DFT results

Within DFT (PBEsol), a neutral Sb-on-Br antisite in Sr3SbBr3 [Pm-3m] (28-atom cell) (remark: doubtful: the moment doesn't fit the electron count, so bands are partly filled on this k-mesh) is found to have a total spin magnetic moment of the cell of 1.832 μB and a maximum local spin moment of 0.685 μB.
Neutral Va$_\text{I}$ (site 2 of 2) in I$_4$MoOTl [#1] (28-atom cell) was studied in N12 (remark: not the ground state; doubtful: the moment doesn't fit the electron count, so bands are partly filled on this k-mesh), where its total spin magnetic moment of the cell equals 4.5 μB and its maximum local spin moment equals 1.147 μB.
Within BLYP, neutral Va$_\text{Sb}$ in O$_6$SbScZn$_2$ [#146] (40-atom cell) is found to have a total spin magnetic moment of the cell of 5.001 μB and a maximum local spin moment of 0.585 μB.
Ta$_\text{Sc}$ in rhombohedral CuO$_2$Sc (1 in 7) was studied in WC (remark: doubtful: the moment doesn't fit the electron count, so bands are partly filled on this k-mesh), where its total spin magnetic moment of the cell equals 0.514 μB and its maximum local spin moment equals 0.361 μB.